Task: estimate the LAK on r2SCAN geometries result for an O atom (bonded to 3 In; 3.29 Å from the defect) at an O vacancy holding one H (charge -1; as H on metal; the missing O was bonded to 3 In and 1 Zn; nearest metals Zn at 1.6 Å, In at 2.0 Å, In at 2.3 Å, In at 2.5 Å and Ga at 3.6 Å) in amorphous InGaZnO4 (remark: such values missed their lab check; a learned potential made the glass; metals trap two of the electrons, and in HSE06 such forms are almost never as stable as charge +1).
Answer: C_Q (e²qQ/h) of ¹⁷O 4.25 MHz

Q: What does HSE06 ΔSCF on r2SCAN+rVV10 geometries give for a surface Si atom (bonded to 3 O, and to O of the adsorbate; 1.2 Å below the adsorbate-free surface's top heavy atom) beside reacted RuO4 (turned into CH3O4Ru (with CH3 from the slab, on Si)) on am-SiO2 with a surface concentration of 4.1 Si-CH3 moieties per nm² (at a coverage of 0.69/nm²) (remark: its lab check passed, but had no case like this; one small patch, and a learned potential made the glass; other products may be lower)?
A: The Si 2p3/2 binding energy (referenced to the vacuum level of the adsorbate-free surface, calibrated to one measured line) is 107.94 eV and the Si 2p3/2 CLS relative to the substrate component is -0.17 eV.